Calculated properties

regular O atom near the interface of amorphous SiO2 on rutile SnO2(101), 0.8 Å into the amorphous SiO2 from interface 1, total charge +1, reaction: O-H → H on another O, sought towards the channel's middle | DFT-r2SCAN (remark: one path at one site in one model; a route with other bond changes is lower; not checked against measurements) | forward reaction barrier: 1.66 eV | reverse activation energy: 0.93 eV
β-phase Si₃N₄(0001) with mixed surface termination, 6.0 NH₂ plus 6.0 NH per nm², etch step (*N)2(*NH)SiF + HF(g) → (*N)2SiF2···*NH2 (HF adding across the Si-N back bond (to *NH), with a neighbouring group of the surface as the proton's relay), 1.50 nm² cell | r2SCAN+rVV10 (remark: not checked against measurements; other bonds change too) | reaction energy relative to the separated reactants: 0.05 eV
amorphous In-Zn oxide (In:Zn = 2:1), In atom (bonded to 6 O; to 5 O without the defect; 3.61 Å from the defect) at an O vacancy (charge 0; the missing O was bonded to 3 In and 1 Zn; nearest metals In at 1.2 Å, In at 2.2 Å, In at 2.4 Å, Zn at 2.6 Å and In at 3.6 Å) | DFT-r2SCAN (remark: such values missed their lab check, which had only other elements; a learned potential made the glass; it may ionize in a larger cell) | quadrupole coupling constant C_Q of ¹¹⁵In: 135 MHz | EFG asymmetry parameter η: 0.67
fluorinated α-Al2O3(0001), with 15.3 F per nm², ligand transfer F* + GaCl3 → Cl* + GaFCl2, which hands Cl to a top Al atom (originally bonded to 3 O and 3 F), 1.37 nm² cell | RPBE//r2SCAN+rVV10 (remark: not checked against measurements; a surface atom is also pulled from its site; the product has a lower form) | ΔE_r from isolated reactants to desorbed products: 2.29 eV | energy to desorb the gaseous product: 0.30 eV
vertically stacked bilayer of HfSSe over ZrS₂ (HfSSe ordered Se-Hf-S from below) in AbC AbC stacking, sites lettered from the bottom, anions in capitals, strained to a common lattice | r2SCAN+rVV10 (remark: not checked against measurements) | perpendicular distance between facing atomic planes of neighbouring layers: 3.061 angstrom | potential step ΔV (upper minus lower vacuum): 67.4 mV | rigid-layer shear mode frequency: 18.2 cm^-1 | out-of-plane rigid-layer mode frequency: 34.7 cm^-1 | transferred electron density Δn (bottom layer → top layer): -0.88 ×10¹² cm⁻²
silanol-terminated SiO₂ (α-cristobalite, (101) face) with 4.9 single ≡Si–OH sites per nm², N atom (in C2H6NSb; bonded to 2 C and Sb) of the adsorbed product of the step O-Sb(NMe2)2* + H → O-Sb(NMe2)* + HNMe2 (earlier: Sb(NMe2)3 binds at O-H and loses NMe2 as HNMe2), coverage 0.61 per nm² | r2SCAN ΔSCF on r2SCAN+rVV10 geometries (remark: its lab check passed, but had no case like this; the product may have lower forms; less sure, as electrons probably drifted into a level that the hole pulls down) | E_B(N 1s) (adsorbate-free surface E_vac = 0, calibrated to one experimental line): 403.68 eV
Si dangling bond (backed by two C and one N) with P substituted for the Si, near the interface of nitrided SiO₂ on 4H-SiC(112̄0), 0.7 Å into the 4H-SiC from interface 2 | DFT-r2SCAN (remark: one site in one model; one charge is only metastable; the same calculation in HSE06 missed its lab check) | E(+2/+1) − E_V in terms of the 4H-SiC valence band edge: -0.54 eV | E(0/-1) − E_V in terms of the 4H-SiC valence band edge: 3.43 eV | E(0/-2) − E_V in terms of the 4H-SiC valence band edge: 3.35 eV | E(-1/-2) − E_V in terms of the 4H-SiC valence band edge: 3.27 eV
4H-silicon carbide, pair made of a silicon-on-carbon antisite defect and an interstitial oxygen atom, 4H polytype, charge -1, spin 1/2, on the hexagonal site of C, about Cs symmetry, nucleus: C with 4 Si at 1.86 to 1.91 Å, 4.25 Å from the atom with the most spin | DFT-HSE06 (remark: this charge is never the stable one) | ¹³C hyperfine A-tensor eigenvalue closest to zero: 15.8 MHz | intermediate-magnitude principal value of the ¹³C hyperfine tensor: 16.0 MHz | largest-magnitude principal component of the carbon-13 HFC tensor: 20.9 MHz | core polarisation term of the ¹³C isotropic HFCC: -1.29 MHz